Calculated properties

PdPtCuGa (space group Pmmm) | DFT (r2SCAN) | shear modulus μ 73.4 GPa | modulus of elasticity in tension 195 GPa | Poisson ratio 0.33 | density ρ 13 g cm⁻³ | modulus of hydrostatic compression 192 GPa | universal anisotropy index (5G_V/G_R + K_V/K_R − 6) 0.42
monoclinic Mg2Rh3Ir3B4 (magnesium rhodium iridium boride) (space group #6), Mössbauer hyperfine parameters of 193Ir | DFT (r2SCAN) | mean isomer shift δ with respect to metallic iridium -0.26 mm/s
trigonal Mn2Ni4Zn3 intermetallic (space group #164) | DFT (r2SCAN) | elastic constant C11 284 GPa | elastic constant C12 107 GPa | elastic constant C13 70.2 GPa | elastic constant C33 307 GPa | elastic constant C44 51.9 GPa | elastic constant C14 48.8 GPa
rhombohedral BaHfSb2 (barium hafnium antimonide) (space group #166) | r2SCAN+rVV10 | ε″ (interband, 3 eV) 11 | ε″ (interband, 5 eV) 8.3
Y2Pt9Ge (space group P4/mmm) | DFT (r2SCAN) | ρλ figure of merit along the worst transport axis 27.2 ×10⁻¹⁶ Ω m²
Fr3RhH6 (space group Fm-3m) | DFT (r2SCAN) | Bader partial charge averaged over Fr sites 0.79 e | Bader partial charge averaged over Rh sites 0.18 e | Bader partial charge averaged over H sites -0.43 e
orthorhombic Ca2Sb2O5 (space group #62) | DFT (r2SCAN) | m_e* along c 0.23 mₑ | electron effective mass along the b axis 0.98 mₑ | electron effective mass m_e* along the a direction 6.5 mₑ
LaMnRuC2 (space group I-4m2) | hybrid DFT (HSE06) | computed electronic band gap 0.00 eV